DFT results

Within r²SCAN, cubic AsBaRh (space group No. 198) is found to have a density of 6.99 g/cm³, an energy above competing phases of -77 meV/atom, a cohesive energy of 4.47 eV/atom and a states at Fermi level of 0.27 per eV per atom.
Within r2SCAN+rVV10, SrGaGe2 (space group P-3m1) is found to have a density of 5.31 g/cm³, an energy above competing phases of 34 meV/atom, a cohesive energy of 3.75 eV/atom and a states at Fermi level of 0.13 per eV per atom.
monoclinic N6Nb3Zr (space group No. 11) was studied in r²SCAN, where its density equals 6.86 g/cm³, its energy above competing phases equals 27 meV/atom, its cohesive energy equals 6.62 eV/atom and its states at Fermi level equals 0.21 per eV per atom.
Within r2SCAN+rVV10, orthorhombic Au3Bi5Na2 (space group No. 36) is found to have a density of 10.64 g/cm³, an energy above competing phases of 57 meV/atom, a cohesive energy of 2.78 eV/atom and a states at Fermi level of 0.32 per eV per atom.